HSE predicts that AmO2 (I41/amd) (remark: doubtful) has a theoretical electronic band gap of 0.45 eV.
DD-r2SCANH predicts that C4H5N3O2 (P1) (uniaxial strain ∥ [010]: +1%) has a theoretical electronic band gap of 5.05 eV.
GGA-PBEsol predicts that NbMoCdC (P-3m1) has a theoretical electronic band gap of 0.00 eV.
HSE06+D3(BJ) gives ZrTi2SnS8 (P2) (on the lattice of ZrTi2SnSe8) a theoretical electronic band gap of 0.89 eV.
GW (G0W0@r2SCAN) gives ZnMn2SnO6 (R3) (ferromagnetic) a theoretical electronic band gap of 0.76 eV.
HSE gives In8Bi2AsP3 (Pm) a theoretical electronic band gap of 0.00 eV.
When AsSe (amorphous) at ambient pressure is measured, the optical gap is 1.55 eV (298 K, glass; edge at 15% transmission, 0.178 cm thick (absorption about 8 cm-1), optical transmission). ωB97X gives AsSe (P2_1/c) (at 2 GPa) a theoretical electronic band gap of 5.87 eV.
HSE06+D3(BJ) predicts that C8H18N2O4 (C2/m) has a theoretical electronic band gap of 6.92 eV.
HSE gives CsLaOTe (R3m) a theoretical electronic band gap of 1.48 eV.
DFT-LDA gives ScInAl2N4 (P4/mmm) (in the ScInGa2N4 lattice) a theoretical electronic band gap of 1.16 eV.
HSE12s gives W5Al2C3 (R-3m) a theoretical electronic band gap of 0.00 eV.
DFT-LDA gives Ir2Ni4Sn2C (P4/mmm) a theoretical electronic band gap of 0.00 eV.